At the LAK on r²SCAN geometries level, an In atom (bonded to 5 O; 3.12 Å from the defect) at interstitial H (charge -1; as H on metal; nearest metals In at 1.8 Å, In at 2.0 Å, In at 3.1 Å, In at 3.4 Å and In at 3.4 Å) in In2O3 in the amorphous phase (remark: such values missed their lab check, which had only other elements; a learned potential made the glass; usually not the lowest form at this charge; includes a lasting rearrangement of the glass) shows a ¹¹⁵In C_Q of 235 MHz.
At the r2SCAN level, an In atom (bonded to 5 O; 3.32 Å from the defect) at an O vacancy (charge 0; the missing O was bonded to 2 Ga and 1 Zn; nearest metals Ga at 1.4 Å, Ga at 1.6 Å, Zn at 2.2 Å, Ga at 3.3 Å and In at 3.3 Å) in amorphous InGaZnO4 of low density (5.24 g/cm³) (remark: such values missed their lab check, which had only other elements; a learned potential made the glass) shows a ¹¹⁵In C_Q of 256 MHz and a η_Q of 0.85.
At the r2SCAN level, an In atom (bonded to 5 O at 2.10 to 2.25 Å) in a-In–Ga–Zn–O with cation ratio In:Ga:Zn = 3:1:1 (defect-free, quenched sample 2) (remark: such values missed their lab check, which had only other elements; a learned potential made the glass) shows a ¹¹⁵In C_Q of -171 MHz and a η_Q of 0.09.
According to r2SCAN, an In atom (bonded to 5 O; 3.54 Å from the defect) at an O vacancy (charge 0; the missing O was bonded to 1 In, 1 Ga and 2 Zn; nearest metals Ga at 1.8 Å, Zn at 1.9 Å, Zn at 2.4 Å, In at 2.5 Å and In at 3.4 Å) in amorphous In-Ga-Zn oxide (In:Ga:Zn = 3:1:2) (remark: such values missed their lab check, which had only other elements; a learned potential made the glass) has a ¹¹⁵In C_Q of 206 MHz and a η_Q of 0.12.
According to r2SCAN, an In atom (bonded to 5 O and 1 H; to 5 O without the defect; 2.11 Å from the defect) at an O vacancy holding two H (charge +2; as one H on metal and a hydroxyl; the missing O was bonded to 3 In and 1 Zn; nearest metals Zn at 1.9 Å, In at 2.1 Å, In at 2.2 Å, In at 2.4 Å and In at 3.6 Å) in a-In–Ga–Zn–O with cation ratio In:Ga:Zn = 4:1:1 (remark: such values missed their lab check, which had only other elements; a learned potential made the glass) has a ¹¹⁵In C_Q of 216 MHz and a η_Q of 0.76.
At the LAK on r²SCAN geometries level, an In atom (bonded to 4 O; to 5 O without the defect; 2.63 Å from the defect) at an O vacancy holding one H (charge +1; as H on metal; the missing O was bonded to 2 In and 1 Ga; nearest metals Ga at 1.8 Å, In at 2.6 Å, In at 2.6 Å, Ga at 2.9 Å and In at 3.6 Å) in non-crystalline In-Ga oxide of metal composition In:Ga = 3:1 (remark: such values missed their lab check, which had only other elements; a learned potential made the glass) shows a ¹¹⁵In C_Q of -335 MHz.
At the LAK on r²SCAN geometries level, an In atom (bonded to 6 O; to 5 O without the defect; 3.09 Å from the defect) at interstitial H (charge -1; as a hydroxyl; nearest metals Ga at 2.4 Å, In at 2.4 Å, Zn at 2.6 Å, In at 2.8 Å and In at 3.1 Å) in a-In–Ga–Zn–O with cation ratio In:Ga:Zn = 10:1:1 (remark: such values missed their lab check, which had only other elements; a learned potential made the glass; metals trap two of the electrons, and in HSE06 such forms are almost never as stable as charge +1; includes a lasting rearrangement of the glass) shows a ¹¹⁵In C_Q of -171 MHz.
At the LAK on r²SCAN geometries level, an In atom (bonded to 6 O; 3.98 Å from the defect) at an O vacancy holding one H (charge -1; as H on metal; the missing O was bonded to 4 In; nearest metals In at 2.1 Å, In at 2.3 Å, In at 2.3 Å, In at 2.6 Å and Ga at 3.1 Å) in non-crystalline In-Ga oxide of metal composition In:Ga = 1:1 (remark: such values missed their lab check, which had only other elements; a learned potential made the glass; it may ionize in a larger cell; metals trap two of the electrons, and in HSE06 such forms are almost never as stable as charge +1; the sign means little, as η is near 1) shows a ¹¹⁵In C_Q of -95 MHz.
According to LAK on r²SCAN geometries, an In atom (bonded to 5 O; 3.59 Å from the defect) at an O vacancy holding one H (charge +1; as H on metal; the missing O was bonded to 2 In and 1 Zn; nearest metals In at 2.0 Å, Zn at 2.1 Å, In at 2.1 Å, Ga at 3.5 Å and In at 3.5 Å) in a-In–Ga–Zn–O with cation ratio In:Ga:Zn = 4:2:3 (remark: such values missed their lab check, which had only other elements; a learned potential made the glass) has a ¹¹⁵In C_Q of -159 MHz.